First-principles data

- a shorted capacitor of polar (Pca21) Hf0.5Zr0.5O2 (001) between W(110) electrodes, 8 cation planes thick, ordered alloy, bcc W strained to fit the film, abrupt single-domain model, polarization counted from cubic fluorite, with Y in place of all the outermost cations and 1/2 O removed for each outermost cation at its top interface, at the bottom electrode: PBEsol with a finer k-mesh on r2SCAN+rVV10 geometries (remark: the same calculation in r2SCAN+rVV10 missed its lab check; includes any change in the interface's bonding) ferroelectric modulation of the electron barrier height (polarisation away from minus towards the electrode) -0.53 eV
- shorted PbTiO₃-based FeCAP (P4mm phase, (001) orientation) with Rh(001) electrodes, 16 cation planes thick, ending in TiO2 below and PbO above, fcc Rh strained to fit the film, abrupt single-domain model, at the top electrode: PBEsol with a finer k-mesh on r2SCAN+rVV10 geometries (remark: the same calculation in r2SCAN+rVV10 missed its lab check; carriers spilled into the film in r2SCAN+rVV10, so barriers and fields reflect a pinned band edge, not the interface; includes any change in the interface's bonding) ferroelectric modulation of the electron barrier height (polarisation away from minus towards the electrode) 0.04 eV